* WRuB$_4$ (space group P$\bar{6}$m2, no. 187), Mo$_{W}$, sublattice concentration 1/4: r²SCAN substitution energy -0.1 eV
* In$_2$GaAsSb$_2$ (space group I$\bar{4}$m2, no. 119), Zn$_{In}$, sublattice concentration 1/10: r²SCAN (remark: doubtful) substitution energy 0.5 eV
* Li$_2$BaCaP$_2$ (space group P$\bar{3}$m1, no. 164), Rb$_{Ba}$, sublattice concentration 1/4: rSCAN (remark: doubtful: it includes the strain energy of another functional's geometry) substitution energy 2.4 eV
* SrCa$_4$O$_5$ (space group C2/m, no. 12), P$_{O}$ (next to 4 Ca and 2 Sr), sublattice concentration 1/15: SCAN+rVV10 (remark: doubtful: it includes the strain energy of another functional's geometry) substitution energy 7.5 eV